First-principles data

crystal  case  functional  remark  reactive chemisorption energy, gas-phase reference (negative = exothermic) [eV]
NF3 on hydroxylated w-ZnO(0001) with 5.6 bridge-bonded OH per nm²  coverage 0.92 per nm², reacted: split into NO (with O from the surface, on O) and 3 × F (on Zn), 3 F-N bonds opened  r2SCAN+rVV10  not checked against measurements; the slab has an unscreened polarization field; other products may be lower  -6.09
HCOOH on amorphous HfO2 with fluorine at 6.7 per nm²  coverage 0.84 per nm², reacted: split into CHO2 (on Hf) and H (on O), 1 O-H bond opened  RPBE-D3//r2SCAN+rVV10  not checked against measurements; one small patch, and a learned potential made the glass; the surface is metastable, as it has a lower form; other products may be lower  -1.18
SiMe2(NMe2)2 adsorbed on bare β-Si3N4(0001)  coverage 0.67 per nm², reacted: split into SiC6H17N2 (on N and Si) and H (on N), 1 C-H bond opened  rev-vdW-DF2//r2SCAN+rVV10  not checked against measurements; the surface is metastable, as it has a lower form; other products may be lower  -4.99